{"formula": "PtCo5Al6", "sg": "No. 65", "case": "with the lattice vectors of PtRu5Al6", "xc": "PBEsol", "electronic density of states near the Fermi level (within about 0.4 eV) [states/eV per atom]": 0.553, "spin polarisation near the Fermi level [%]": 19.35, "largest on-site spin moment [μB]": 0.475}